Computed values

When oxygen diffusing interstitially in AuAl₂ (purple gold) (Fm3̄m) (P_H₂O = P_H₂ = 1 bar, hypothetical dilute solution with compound formation suppressed) is calculated with PBEsol + harmonic transition-state theory on rescaled r2SCAN geometries and vibrations (remark: not checked against measurements), the log10 of the permeability in atoms/(m s) (100 °C) is 7.7, the log10 of the permeability in atoms/(m s) (400 °C) is 13.4 and the log10 of the permeability in atoms/(m s) (800 °C) is 16.2.